At the OrbMol (a learned potential, on PBE0 structures) level, the CHCl insertion step at the Cl₃Si–GeH₃ bond shows a reaction energy of -376.84 kJ/mol and a singlet-triplet gap of the attacker of 23.38 kJ/mol. At the MP2 (PySCF) level, the insertion of P(NH2) into H3Ge-OH shows a reaction energy of -222.98 kJ/mol. At the OrbMol (a learned potential, on PBE0 structures) level, the B(OH) insertion step at the H₃Si–SiH₂OH bond shows a reaction energy of -182.78 kJ/mol and a singlet-triplet gap of the attacker of 276.15 kJ/mol. According to CCSD(T) (PySCF, jul-cc-pV(D+d)Z), the insertion of BF into H3C-SiH2F has a reaction energy of -168.48 kJ/mol and a singlet-triplet gap of the attacker of 336.77 kJ/mol. At the CCSD(T) (PySCF, basis: jun-cc-pV(T+d)Z) level, the BF insertion step at the H₃C–SiH₃ bond shows a reaction energy of -175.50 kJ/mol and a singlet-triplet gap of the attacker of 346.16 kJ/mol.